Simulation summary

DFT-r2SCAN gives Si on Ga's site with added H near the interface of amorphous Al2O3 on amorphous InGaZnO4 (2.1 Å into the amorphous InGaZnO4 from interface 1) (remark: one site in one model; includes a wider rearrangement of the stack; not checked against measurements) a binding energy of H relative to interstitial H at 4.7 Å into the amorphous InGaZnO4, positive for bound, EF at the a-InGaZnO4 VBM of 0.24 eV, an E_bind (> 0 if bound) relative to interstitial H 4.7 Å into amorphous InGaZnO4, EF at mid-gap (a-InGaZnO4) of 0.24 eV and a H dissociation energy to interstitial H 4.7 Å into a-InGaZnO4, EF at the CBM of a-InGaZnO4 of 0.24 eV.

r²SCAN+rVV10 predicts that the 180-degree domain wall lying in (100) in ferroelectric Pca21 Hf0.5Zr0.5O2 (with the tetragonal pattern reversed and the polar layers in register, cations ordered in planes that alternate along c, at -3% biaxial strain across the polar axis) has a mean Hf bond length in the bulk-like region of a domain of 2.118 angstrom, a mean Zr bond length in the bulk-like region of a domain of 2.134 angstrom, a ⟨d(Hf)⟩ at the DW of 2.127 angstrom, a ⟨d(Zr)⟩ at the DW of 2.144 angstrom, an average Hf bond length at the saddle point of domain-wall motion of 2.107 angstrom and an average Zr bond length at the saddle point of domain-wall motion of 2.146 angstrom.

r²SCAN+rVV10 predicts that the etch step *Sn + *OH + HCl(g) → *Sn-Cl + H2O(g) (HCl turning OH into H2O) on hydroxylated rutile SnO2(110), with 4.7 terminal OH and 4.7 bridging OH per nm² (1.29 nm² cell) (remark: sensitive to the slab's thickness) has a zero-point energy correction to the reaction energy, from separated reactants to separated products of 0.05 eV.

r²SCAN+rVV10 predicts that wz-AlN:Mg,Hf with 8.33% Mg and 8.33% Hf as percentages of all cation sites ((0001) epitaxial film, 0% biaxial strain, alloy modeled by one Al40Mg4Hf4N48 SQS) has a mean Z* of Al normal to the c axis of 2.56 e, a mean transverse (Born) effective charge Z*T of Al for displacement and polarization along c of 2.72 e, a mean Z* of Mg normal to the c axis of 1.83 e, a mean transverse (Born) effective charge Z*T of Mg for displacement and polarization along c of 2.05 e, a mean Z* of Hf normal to the c axis of 3.51 e and a mean transverse (Born) effective charge Z*T of Hf for displacement and polarization along c of 4.02 e.

DFT-r2SCAN gives an oxygen–hafnium divacancy (Va_O–Va_Hf) in hafnon (hafnium(IV) silicate) (charge state -2) a Q_O (Bader, single atom at r = 5.1 Å from the defect centre) of -1.61 e.

r²SCAN on r²SCAN+rVV10 geometries predicts that an O atom (in C8H10O2Ru; bonded to C, and to 2 Mo of the surface) of reacted tricarbonyl(2,3-dimethylbutadiene)ruthenium (split into C8H10O2Ru (on Mo) and CO (on Mo)) on clean Mo(110) (0.89 nm⁻² coverage) (remark: other products may be lower) has a Bader charge on O in the ground state of -1.15 e, a final-state partial charge on O from Bader analysis, including the charge of the core hole of -0.77 e and an adsorbate Bader electron gain in the core-hole state (overstates charge transfer) of 0.81.

rev-vdW-DF2 gives MoH2* decomposition to MoH* + H* over Mo/N-terminated β-Mo2N(001) (remark: this method puts whole depositions too far uphill) a ΔE of reaction with adsorbates at infinite separation of 0.48 eV.

r²SCAN on HSE06 geometries gives a H–C defect pair (H_i–C_O) in ordered Hf0.5Zr0.5O2 (space group Pc, no. 7) (polar orthorhombic phase, Hf and Zr in alternate (001) planes, charge 0, spin 1/2, on the O site with 2 Hf and 1 Zr at a mean 2.11 Å, about C1 symmetry, nucleus: Hf with 6 O at 2.05 to 2.23 Å, 1 C at 2.29 Å and 1 H at 2.48 Å, 2.29 Å from the atom with the most spin) (remark: this charge is never the stable one) an atomic spin population (Voronoi partitioning) of 0.061 electrons.

PBE0-D3(BJ)/SMD//B3LYP-D4 with 12 explicit outer waters predicts that the conversion of aqueous [La(H2PO4)(H2O)8]²⁺ to [La(HPO4)(H2O)7]⁺ and H⁺ accompanied by loss of one H2O (ligand, in any protonation state: phosphate) (remark: the same calculation in ωB97M-V/SMD missed its lab check; the method's mean absolute error on like measurements is 2.2 log units) has a pK_a at 25 °C of 1.2.

PBEsol on HSE06 geometries gives a Si vacancy (charge +1; spin moment 1 μB; 1.0 Å into the Si from the interface; nearest its centre are O at 1.6 Å, O at 1.7 Å and Si at 1.8 Å) in a stack of SiO2 on Si(110) (remark: atoms' shifts narrowly missed their lab check; one small model of the interface; atoms move off their sites) an O 1s ΔBE due to the defect (initial state, single atom, r = 1.6 Å from the defect centre) of 0.66 eV, an O 1s ΔBE due to the defect (initial state, single atom, r = 1.7 Å from the defect centre) of 0.52 eV, a Si 2p ΔBE due to the defect (initial state, single atom, r = 1.8 Å from the defect centre) of 1.57 eV, a Si 2p ΔBE due to the defect (initial state, single atom, r = 2.5 Å from the defect centre) of 0.28 eV, a Si 2p ΔBE due to the defect (initial state, single atom, r = 2.7 Å from the defect centre) of 0.47 eV and a Si 2p ΔBE due to the defect (initial state, single atom, r = 3.0 Å from the defect centre) of 0.77 eV.

HSE06 at r²SCAN's lattice gives Mg on Si's site next to interstitial H in 4H-SiC (space group P63mc) (4H polytype, charge -1, Cs symmetry, local vibrational mode: the highest of 3, mainly a stretch of C-H) (remark: rough, as the stretch pulls hard on its neighbours) a vibrational frequency in the harmonic approximation of 3139 cm^-1.

r²SCAN+rVV10 gives wurtzite GaN with 8.33% B on the cation sublattice (film orientation (0001), 0% biaxial strain, single quasi-random Ga44B4N48 supercell, mono-domain) (remark: this method missed its lab check) a piezoelectric strain coefficient d33,f of a clamped thin film, normal to the film plane of 1.43 pm/V.

a collision-limit estimate on ωB97M(2)//PBE0-D3(BJ) predicts that the gas-phase reaction AsH2(NEtMe) → AsH2 + NEtMe (remark: not checked against measurements) has an upper limit of log10 k∞ (k∞ in s⁻¹) at 200 °C of -6.3, an upper limit of log10 k∞ (k∞ in s⁻¹) at 300 °C of -2.0 and an upper limit of log10 k∞ (k∞ in s⁻¹) at 400 °C of 1.1.

r²SCAN + harmonic transition-state theory predicts that V_O defect in the interface region of a-ZrO2 on a-Al2O3 (0.1 Å into the amorphous Al2O3 from interface 1, total charge +1, reaction: H in the O vacancy → the vacancy + H on a nearby anion) (remark: one path at one site in one model; an end point may not be fully relaxed; the reactants have a lower arrangement; only H's modes are counted; no tunnelling; not checked against measurements) has a forward H/D kinetic isotope effect at 125 °C of 1.8 and a forward H/D kinetic isotope effect at 400 °C of 1.6.

LAK on r²SCAN geometries gives an O atom (bonded to 2 In, 1 Ga and 1 Zn; 3.95 Å from the defect) at interstitial H (charge -1; as a hydroxyl; nearest metals Zn at 2.5 Å, Ga at 2.5 Å, In at 2.8 Å, Zn at 2.8 Å and In at 3.0 Å) in amorphous In-Ga-Zn-O (In:Ga:Zn = 2:2:1) (remark: such values missed their lab check; a learned potential made the glass; metals trap two of the electrons, and in HSE06 such forms are almost never as stable as charge +1) a C_Q(¹⁷O) of -2.60 MHz.

transition-state theory on rev-vdW-DF2//r²SCAN+rVV10 predicts that the reaction O-H* + MoCl5 → O-MoCl4* + HCl at a full inhibitor layer of CF3COOH (bound by CF3COOH + OH* → C2O2F3* + H2O; 3.4 per nm²) on amorphous SiO2 with 4.1×10¹⁴ OH/cm² (A = 1.45 nm², P = 10 Pa) (remark: not checked against measurements; a higher saddle may lie on the way; one patch of a glass that a learned potential made; the slab has a lower form; with estimated vibrations) has a log10 of the net turnover frequency in s⁻¹ at 250 °C, neglecting competing reactions of -19.9, a log10 of the net turnover frequency in s⁻¹ at 400 °C, neglecting competing reactions of -15.6 and a log10 of the net turnover frequency in s⁻¹ at 550 °C, neglecting competing reactions of -12.9.